Calculated properties

1. InGaZnO4 in the amorphous phase, In atom (bonded to 6 O; 3.64 Å from the defect) at interstitial H (charge -1; as H on metal; nearest metals Zn at 1.6 Å, Zn at 1.8 Å, In at 2.7 Å, In at 2.7 Å and Zn at 3.2 Å): DFT-r2SCAN (remark: such values missed their lab check, which had only other elements; a learned potential made the glass; usually not the lowest form at this charge; includes a lasting rearrangement of the glass; the sign means little, as η is near 1) ¹¹⁵In C_Q 269 MHz, quadrupolar asymmetry parameter ηQ 0.93